Computed values

crystal & space group & case & method & remark & result & expt. \\
\hline
Al$_2$Cd$_4$AsPN$_8$ & #6 & - & PBEsol & - & formation energy per atom -0.33 eV atom⁻¹ & - \\
ZrScN & #187 & -0.75% (11-20) biaxial strain & HSEsol & - & mean atomic volume 15.3 A^3/atom & - \\
Ir$_3$Mg & #44 & P = 3 GPa & PBEsol & - & mean density of states in a window of roughly ±0.2 eV centred on E$_F$ 0.460 states/eV per atom; average electron speed at the Fermi level 5.607 10⁵ m/s & - \\
CaTe & #194 & - & DD-r2SCANH & - & calculated E$_g$ (direct) 3.275 eV & - \\
Zn$_5$HgCdS$_7$ & #160 & - & r2SCAN & without LO-TO splitting & highest phonon wavenumber at q = 0 (without LO–TO splitting) 345 cm-1 & - \\
ZnHgCd$_2$Se$_3$S & #25 & -1.2% (001) biaxial strain & HSE06 & - & mean atomic volume 26.4 A^3/atom & - \\
Ga$_2$Se$_5$ & #87 & - & SCAN+rVV10 & - & mean atomic volume 24.5 A^3/atom & - \\
VTi$_2$Ge$_6$ & #21 & - & PBEsol & - & room-temperature resistivity 20.6 μΩ·cm & - \\
TlWOI$_4$ & #12 & - & vdW-DF3-opt2 & - & mean density of states in a window of roughly ±0.4 eV centred on E$_F$ 0.533 states/eV per atom & - \\
AlGaNa$_2$O$_4$ & #82 & - & LDA & - & G$_{VRH}$ 34.60 GPa; Young's modulus E in the Hill approximation 90.98 GPa; elastic stiffness c11 170.0 GPa; elastic stiffness c12 56.56 GPa; elastic stiffness c13 74.87 GPa & - \\
Al$_3$AgTi$_2$ & #65 & +1.5% biaxial strain parallel to (010), zero out-of-plane strain & HSE06 & - & mean density of states in a window of roughly ±0.2 eV centred on E$_F$ 0.286 states/eV per atom; energy relative to the unstrained structure 5.785 meV atom⁻¹; direction-averaged in-plane stress σ$_{ip}$ (positive for tension) 3.722 GPa & - \\
WTaN$_2$ & #31 & - & PBEsol & - & mean density of states in a window of roughly ±0.2 eV centred on E$_F$ 0.494 states/eV per atom & - \\
ScCdAsSe & #160 & - & LDA & - & Debye temperature from elastic constants 156.4 K & - \\
WCuNi2 & I-4m2 & - & HSE06 & without LO-TO splitting & highest phonon wavenumber at q = 0 (without LO–TO splitting) 263 cm-1 & - \\
stannite-type InMn$_2$CuSe$_4$ & - & -0.75% (001) biaxial strain & r2SCAN & - & lowest optical phonon frequency at Γ (imaginary shown as negative) 58.71 cm-1 & - \\
PtCo & #129 & keeping the RuPt lattice & r2SCAN & - & mean density of states in a window of roughly ±0.2 eV centred on E$_F$ 0.799 states/eV per atom; average electron speed at the Fermi level 4.387 10⁵ m/s; spin polarisation near the Fermi level -57.01 %; largest local spin magnetic moment μ$_{spin}$ 2.154 Bohr magnetons & unstrained PtCo (CuAuI type, P4/mmm): ordered moment 1.6 μB (for Co, atomically ordered) \\